Computed values

Cs2CeNp3O12 (R-3m), 237Np Mössbauer spectrum / r2SCAN / isomer shift against NpAl2 (Np) -62 mm/s
Sn3CuCa (Cmmm) / r2SCAN / plasma frequency 4.35 eV / rms Fermi velocity 7.71 ×10⁵ m/s / resistivity times mean free path 21.5 ×10⁻¹⁶ Ω m² / lowest plasma frequency 2.37 eV / highest plasma frequency 5.06 eV / resistivity times mean free path along best axis 16.2 ×10⁻¹⁶ Ω m²